DFT results

SCAN predicts that ordered AlP₀.₈As₀.₂ (Cm) has a calculated minimum direct energy gap of 2.143 eV.